Calculated properties

compound & symmetry & functional & bulk elastic modulus [GPa] \\
\hline
rock-salt scandium monocarbide & Fm-3m, No. 225 & r2SCAN & 161 \\
Au$_{4}$EuSi$_{2}$ & Cmmm, No. 65 & r2SCAN & 105 \\